DFT results

Crystal & Case & Theory & Remark & Result \\
\hline
bare silicon (001) wafer surface, 2×1 reconstructed & reaction SiHCl3(g) → SiCl3* + H* (dissociative adsorption) at neighbouring atoms of two dimers in one row (bare Si and bare Si), 2.36 nm² cell & HSE06-D3(BJ)//r2SCAN+rVV10 & not checked against measurements & reactant adsorption energy (negative if bound) -0.55 eV \\
OH-terminated α-cristobalite SiO2(101), 4.9 single SiOH/nm² & reaction O-WF5* + BEt3 → O-WEtF4* + BEt2F (ligand swap with a co-reactant; following O-H* + WF6 → O-WF5* + HF; the grafted W is bonded to one O of the surface), 1.63 nm² cell & r2SCAN+rVV10 & not checked against measurements & reactant adsorption energy (negative if bound) -0.59 eV; overall reaction energy, from separated reactants to separated products 0.03 eV; reaction energy ΔE, separated reactants → separated products, at the most favorable site found -0.03 eV; product-complex energy relative to the separated reactants (products adsorbed, not yet desorbed) -0.35 eV; energy required to desorb the gaseous product 0.38 eV \\
Si0.5Ge0.5(100)-(2×1), with one Cl on each dimer atom & etch step (*Ge)GeCl3 + Cl(g) → *Ge• + GeCl4(g) (Cl• breaking the last Ge-Ge back bond; once the site has reacted with 2 Cl2), at a site where one Ge atom starts bonded to Cl at 2.17, Cl at 2.17, Cl at 2.18, Ge at 2.57 Å, 1.22 nm² cell & HSE06-D3(BJ)//r2SCAN+rVV10 with a ωB97M-V cluster correction & not checked against measurements; includes the strain of a crowded layer; one random arrangement of the alloy; without the halogen atom's spin-orbit coupling & reactant adsorption energy before reaction (negative means binding) -0.21 eV \\
unpassivated Ir(111) surface & reaction MoF6 → MoF5* + F* (dissociative adsorption), 1.02 nm² cell & r2SCAN+rVV10 & not checked against measurements & reactant adsorption energy (negative if bound) -1.14 eV; product energy referenced to the separated reactants, at the energetically preferred site found -0.90 eV \\
hydroxylated monoclinic HfO2(-111), with 2.3 terminal OH and 2.3 bridging OH per nm² & etch step *Hf + *OH + HBr(g) → *Hf-Br + H2O(g) (HBr turning OH into H2O), 1.31 nm² cell & HSE06-D3(BJ)//r2SCAN+rVV10 & not checked against measurements & reactant adsorption energy before reaction (negative means binding) -0.64 eV; net reaction energy including product desorption, relative to the separated reactants -0.67 eV; final-state energy before desorption, relative to the separated reactants -1.82 eV; E_des(product) 1.14 eV \\
InF3(01-12) surface & ligand transfer F* + Hhfac → hfac* + HF, which hands hfac to a top In atom (originally bonded to 6 F), 1.17 nm² cell & ωB97M-V//r2SCAN+rVV10 & not checked against measurements & reactant adsorption energy before reaction (negative means binding) -0.84 eV; final-state energy before desorption, relative to the separated reactants -0.70 eV; reaction energy with the surface in its lowest-energy configuration found, separated reactants to separated products -0.43 eV \\
bare β-Ga2O3(010) & ligand transfer O* + SiF4 → O-SiF3* + F*, which hands F to a top Ga atom (originally bonded to 3 O), 1.37 nm² cell & ωB97M-V//r2SCAN+rVV10 & not checked against measurements; the surface is metastable, as it has a lower form & reactant adsorption energy before reaction (negative means binding) -2.14 eV; energy of the product relative to the separated reactants -2.23 eV; energy change of reaction from isolated reactants to product, best site found -2.66 eV \\
chlorine-passivated (2×1) reconstruction of the germanium (001) surface, outside the reaction site & reaction SiH4(g) → SiH3* + H* (dissociative adsorption) at the two atoms of one dimer (bare Ge and bare Ge), 2.56 nm² cell & HSE06-D3(BJ)//r2SCAN+rVV10 & not checked against measurements; the adsorbed state is at another site & reactant adsorption energy (negative if bound) -0.82 eV \\
bare hexagonal La2O3(0001) & reaction Hf(NMe2)4 → Hf(NMe2)3* + NMe2* (dissociative adsorption), 1.20 nm² cell & rev-vdW-DF2//r2SCAN+rVV10 & not checked against measurements & reactant adsorption energy (negative if bound) -2.14 eV; E(product) − E(separated reactants) -1.26 eV; product energy referenced to the separated reactants, at the energetically preferred site found -1.35 eV \\
otherwise H-covered 4H-SiC(0001) with bilayer steps & reaction SiHCl3(g) → SiCl3* + H* (dissociative adsorption; SiCl3 goes to the C atom and H to the Si atom) at an atom of a step's edge and the lower terrace's nearest (bare C and bare Si), 2.62 nm² cell & HSE06-D3(BJ)//r2SCAN+rVV10 & not checked against measurements & reactant adsorption energy (negative if bound) -0.58 eV; E(product) − E(separated reactants) -3.05 eV \\
pristine InAs(110) surface & reaction Hf(NMe2)4 → Hf(NMe2)3* + NMe2* (dissociative adsorption), 1.57 nm² cell & r2SCAN+rVV10 & not checked against measurements & reactant adsorption energy (negative if bound) -1.93 eV; product energy referenced to the separated reactants, at the energetically preferred site found -1.00 eV \\
AlN(10-10), with one NH2 on each top Al and one H on each top N & reaction N-AlMe2* + N2H4 → N-AlMe(NHNH2)* + CH4 (co-reactant's ligand exchange; following N-H* + AlMe3 → N-AlMe2* + CH4; the grafted Al is bonded to one N and one NH2 of the surface), 0.93 nm² cell & HSE06-D3(BJ)//r2SCAN+rVV10 & not checked against measurements & reactant adsorption energy (negative if bound) -0.52 eV; overall reaction energy, from separated reactants to separated products -0.47 eV; reaction energy ΔE, separated reactants → separated products, at the most favorable site found -1.11 eV; product-complex energy relative to the separated reactants (products adsorbed, not yet desorbed) -0.65 eV; energy required to desorb the gaseous product 0.19 eV \\
bare GaN(10-10) & etch step Cl2(g) → Cl (on 1 Ga and 1 N) + Cl (on 1 Ga) (Cl2 breaking its Cl-Cl bond), 0.99 nm² cell & RPBE//r2SCAN+rVV10 & not checked against measurements & reactant adsorption energy before reaction (negative means binding) -0.40 eV; energy of the product relative to the separated reactants -1.48 eV \\
bare β-Si3N4(10-10) & etch step CHF3(g) → CHF2 (on 1 N) + F (on 1 Si), with the surface's N-Si parted (CHF3 breaking its C-F bond), 1.32 nm² cell & r2SCAN+rVV10 & not checked against measurements & E_ads of the reactant (negative if bound) -0.54 eV; energy change on forming the product from the separated reactants -4.74 eV \\
hydroxylated bixbyite In2O3(111), with 3.4 bridging OH per nm² & reaction O-H* + Ti(OiPr)4 → O-Ti(OiPr)3* + iPrOH (first ligand exchange), 1.78 nm² cell & ωB97M-V//r2SCAN+rVV10 & not checked against measurements & reactant adsorption energy (negative if bound) -2.45 eV; overall reaction energy, from separated reactants to separated products -1.49 eV; reaction energy ΔE, separated reactants → separated products, at the most favorable site found -1.90 eV; product-complex energy relative to the separated reactants (products adsorbed, not yet desorbed) -2.98 eV; energy required to desorb the gaseous product 1.49 eV \\